Task: estimate the HSEsol result for TiTa3Si2 (space group Fmm2, orthorhombic).
Answer: electronic DOS in a window of about ±0.2 eV centered on the Fermi energy 0.448 states/eV per atom, Voigt–Reuss–Hill shear modulus 143.4 GPa, Young's modulus (Voigt–Reuss–Hill average) 354.1 GPa, Poisson's ratio (Hill) 0.234, speed of sound (longitudinal, polycrystalline) 5.986 km s⁻¹ and transverse wave speed c_T in a polycrystalline solid 3.526 km s⁻¹

Q: What does OFR2 give for Ga2TeSe (space group P4mm, tetragonal)?
A: The electronic DOS in a window of about ±0.2 eV centered on the Fermi energy is 0.354 states/eV per atom and the average electron speed at the Fermi level is 9.269 10⁵ m/s.

Q: What does optB88-vdW give for PtRuCuAl (space group P42/mmc, tetragonal)?
A: The electronic DOS in a window of about ±0.2 eV centered on the Fermi energy is 1.010 states/eV per atom, the spin polarisation of the electronic states near the Fermi level is -7.91 % and the largest on-site spin moment is 0.266 Bohr magnetons.

Task: estimate the r2SCAN-L result for Hf2TaCN2 (space group I4/mmm, tetragonal).
Answer: electronic DOS in a window of about ±0.2 eV centered on the Fermi energy 0.267 states/eV per atom

Q: What does GW (G0W0 from PBE) give for fluorite-type iron disilicide?
A: The electronic DOS in a window of about ±0.2 eV centered on the Fermi energy is 0.911 states/eV per atom and the average electron speed at the Fermi level is 4.072 10⁵ m/s.

Task: estimate the r2SCAN+SOC result for HfTi2InB (space group P4/mmm, tetragonal).
Answer: electronic DOS in a window of about ±0.2 eV centered on the Fermi energy 0.626 states/eV per atom

Q: What does SCAN give for Nb3W2Mo4 (space group P-3m1, trigonal) (remark: doubtful)?
A: The electronic DOS in a window of about ±0.2 eV centered on the Fermi energy is 0.540 states/eV per atom.

Task: estimate the DFT-LDA result for Co3Si (space group P63/mmc, hexagonal) (+1% (10-10) biaxial strain).
Answer: electronic DOS in a window of about ±0.2 eV centered on the Fermi energy 1.116 states/eV per atom, total energy per atom referenced to zero strain 3.174 meV/atom and mean in-plane normal stress in the tension-positive convention 5.423 GPa

Q: What does LAK give for Mn2CoGa (space group F-43m, cubic)?
A: The electronic DOS in a window of about ±0.2 eV centered on the Fermi energy is 0.440 states/eV per atom, the average electron speed at the Fermi level is 4.358 10⁵ m/s, the spin polarisation of the electronic states near the Fermi level is -11.94 % and the largest on-site spin moment is 3.649 Bohr magnetons.

Q: What does HSE06 hybrid DFT give for Hf3Zn2In (space group P4/mmm) (+1% uniaxial strain along [001])?
A: The electronic DOS in a window of about ±0.2 eV centered on the Fermi energy is 0.619 states/eV per atom, the total energy per atom referenced to zero strain is 0.673 meV/atom and the σ_uniaxial (tensile > 0) is 1.030 GPa.

Task: estimate the HISS+SOC result for Mg3Zr (space group P-6m2, hexagonal).
Answer: electronic DOS in a window of about ±0.2 eV centered on the Fermi energy 0.577 states/eV per atom and average electron speed at the Fermi level 4.291 10⁵ m/s

Q: What does HSE06 hybrid DFT give for HgAl2 (space group Fm-3m, cubic)?
A: The electronic DOS in a window of about ±0.2 eV centered on the Fermi energy is 0.217 states/eV per atom and the average electron speed at the Fermi level is 11.72 10⁵ m/s.

Task: estimate the HSE12 result for InCu2Sn4 (space group R-3m, rhombohedral) (+2% (11-20) biaxial strain, out-of-plane dimension fixed).
Answer: electronic DOS in a window of about ±0.2 eV centered on the Fermi energy 0.324 states/eV per atom, total energy per atom referenced to zero strain 7.034 meV/atom and mean in-plane normal stress in the tension-positive convention 2.172 GPa

Q: What does HSE12s+SOC give for Ta2Se3 (space group P21/m, monoclinic) (+2.4% (100) biaxial strain)?
A: The electronic DOS in a window of about ±0.2 eV centered on the Fermi energy is 0.285 states/eV per atom.

Q: What does HISS give for SrAu2AgAl2 (space group P-3m1, trigonal)?
A: The electronic DOS in a window of about ±0.2 eV centered on the Fermi energy is 0.261 states/eV per atom.

Task: estimate the r2SCAN meta-GGA result for CoInSi (space group P21/m, monoclinic) (+3% (010) biaxial strain, out-of-plane dimension fixed).
Answer: electronic DOS in a window of about ±0.2 eV centered on the Fermi energy 0.540 states/eV per atom, total energy per atom referenced to zero strain 24.16 meV/atom and mean in-plane normal stress in the tension-positive convention 7.689 GPa

Q: What does rMS-RPBEl give for Sc2Co2MnRuGe4 (space group C222, orthorhombic) (remark: not the ground state)?
A: The electronic DOS in a window of about ±0.2 eV centered on the Fermi energy is 0.511 states/eV per atom, the spin polarisation of the electronic states near the Fermi level is -6.01 % and the largest on-site spin moment is 2.957 Bohr magnetons.

Q: What does DFT-LDA give for Sr2PdZn (space group R3m)?
A: The electronic DOS in a window of about ±0.2 eV centered on the Fermi energy is 0.526 states/eV per atom.

Task: estimate the LAK result for Zr2Co (space group I4/mcm).
Answer: electronic DOS in a window of about ±0.2 eV centered on the Fermi energy 1.006 states/eV per atom

Task: estimate the r2SCAN meta-GGA result for Ir2CuZn3 (space group Cmmm, orthorhombic) (lattice fixed to that of Ir2AuZn3).
Answer: electronic DOS in a window of about ±0.2 eV centered on the Fermi energy 0.192 states/eV per atom

Q: What does HSE06 hybrid DFT give for 2H-gold?
A: The electronic DOS in a window of about ±0.2 eV centered on the Fermi energy is 0.262 states/eV per atom and the average electron speed at the Fermi level is 14.27 10⁵ m/s.

Q: What does HSE06 hybrid DFT give for tantalum diantimonide (space group I4/mmm, tetragonal)?
A: The electronic DOS in a window of about ±0.2 eV centered on the Fermi energy is 0.407 states/eV per atom.

Q: What does DFT-LDA give for hcp aluminium (space group P63/mmc, hexagonal)?
A: The electronic DOS in a window of about ±0.2 eV centered on the Fermi energy is 0.406 states/eV per atom and the average electron speed at the Fermi level is 15.11 10⁵ m/s.

Q: What does TM give for AlPdAu6 (space group I4/mmm)?
A: The electronic DOS in a window of about ±0.2 eV centered on the Fermi energy is 0.305 states/eV per atom.